First-principles data

1. ZnNi2In (Pmm2), on the lattice of ZnPt2In: HSEsol electronic DOS in a window of about ±0.2 eV centered on the Fermi energy 0.362 states/eV per atom, mean Fermi speed 8.062 10⁵ m/s
2. PdIn2 (R-3m): DFT-PBEsol electronic DOS in a window of about ±0.2 eV centered on the Fermi energy 0.383 states/eV per atom, mean Fermi speed 8.830 10⁵ m/s
3. CuGeAsSe (R3m): DFT-PBEsol electronic DOS in a window of about ±0.2 eV centered on the Fermi energy 0.165 states/eV per atom, mean Fermi speed 4.400 10⁵ m/s, isotropic shear modulus μ (Hill approximation) 28.12 GPa, VRH Young's modulus 74.66 GPa, elastic stiffness c11 109.5 GPa, elastic stiffness c12 61.47 GPa
4. Zn2SnPbSb4 (I-4), at 3 GPa: optPBE-vdW electronic DOS in a window of about ±0.2 eV centered on the Fermi energy 0.086 states/eV per atom
5. TiAuZnAl (Pmmm): DFT-PBEsol electronic DOS in a window of about ±0.2 eV centered on the Fermi energy 0.549 states/eV per atom, mean Fermi speed 4.471 10⁵ m/s, isotropic shear modulus μ (Hill approximation) 63.77 GPa, VRH Young's modulus 165.3 GPa, ν_H 0.296, v_L (polycrystal) 4.914 km/s
6. Ti2TaIn (P4/mmm): DFT (LDA) electronic DOS in a window of about ±0.2 eV centered on the Fermi energy 0.992 states/eV per atom, mean Fermi speed 3.269 10⁵ m/s
7. ZrNi6Al (P4/mmm): hybrid DFT (HSE06) electronic DOS in a window of about ±0.2 eV centered on the Fermi energy 0.458 states/eV per atom
8. Zn3Ge (Pm-3m), cell parameters taken from Cu3Ge: vdW-DF3-opt2 electronic DOS in a window of about ±0.2 eV centered on the Fermi energy 0.275 states/eV per atom, mean Fermi speed 13.86 10⁵ m/s